DFT results

[HSE12s] tetragonal Rh-Zn-Al compound Rh₂ZnAl (space group P4/mmm): calculated band gap E_g = 0.00 eV
[TASK] monoclinic scandium aluminum oxide ScAlO₃ (space group P2₁/m): calculated band gap E_g = 6.23 eV
[HSE] InSb-IV (space group Cmcm), +2.4% uniaxial strain along [001], other dimensions held: calculated band gap E_g = 0.00 eV; vs observed: unstrained InSb (F-43m): band gap 0.17 eV (298 K, direct)
[MS2] tetragonal lanthanum tin oxide LaSnO (space group P4/nmm): calculated band gap E_g = 0.00 eV
[HSE] WCu2Al (space group P4mm): calculated band gap E_g = 0.00 eV
[HISS] orthorhombic Ti-Ga compound Ti₅Ga (space group Cmmm), uniaxially strained by +3% along [001]: calculated band gap E_g = 0.00 eV
[HISS] orthorhombic Y-Pt-Au compound YPt₂Au₃ (space group Imm2): calculated band gap E_g = 0.00 eV
[r²SCAN] monoclinic SnSi₅P₆ (space group Cm): calculated band gap E_g = 0.44 eV
[r²SCAN] tetragonal Sr-In compound Sr₂In (space group I4/mmm): calculated band gap E_g = 0.00 eV
[revPBE0] rhombohedral rubidium iridium selenide RbIrSe₂ (space group R3m), lattice parameters set to KIrSe₂ values: calculated band gap E_g = 2.75 eV
[GLLB-SC] tetragonal cadmium arsenide CdAs₂ (space group I4₁22), uniaxially strained by -1.6% along [110]: calculated band gap E_g = 0.40 eV; vs observed: unstrained CdAs2 (I4122): band gap 1.0 eV (approximate value, crystalline)
[GW (G0W0 from PBEsol)] rhombohedral lithium scandium tantalum oxide LiSc₂TaO₆ (space group R3), +0.75% biaxial strain parallel to (0001): calculated band gap E_g = 6.32 eV